Computed values

SiMe3Cl adsorbed on Si(100)-(2×1), with one F on each dimer atom (non-dissociative adsorption, θ = 0.85 nm⁻²) was studied in r2SCAN+rVV10, where its shortest adsorbate-surface Cl(ads)···Si(surf) contact (non-bonded) equals 3.29 angstrom and its largest change in silicon-chlorine bond length on adsorption equals 0.047 angstrom. Within r2SCAN+rVV10, Si₂Cl₆ adsorbed on a bare CoSi₂(111) slab with a Si-Co-Si surface trilayer (non-dissociative adsorption, θ = 0.91 nm⁻²) (remark: at best metastable, as a reacted form is lower in r2SCAN+rVV10) is found to have a shortest adsorbate-surface Cl(ads)···Si(surf) contact (non-bonded) of 3.65 angstrom, a largest Si-Si bond length change, adsorbed minus free molecule of 0.027 angstrom and a largest change in silicon-chlorine bond length on adsorption of 0.003 angstrom. SiMeCl3 adsorbed on α-quartz SiO2(0001) with 9.7 geminal silanols per nm² (non-dissociative adsorption, θ = 0.70 nm⁻²) was studied in r2SCAN+rVV10, where its shortest adsorbate-surface Cl(ads)···Si(surf) contact (non-bonded) equals 3.76 angstrom, its largest change in silicon-chlorine bond length on adsorption equals 0.011 angstrom, its largest change in silicon-carbon bond length on adsorption equals -0.002 angstrom and its largest change in carbon-hydrogen bond length on adsorption equals -0.001 angstrom.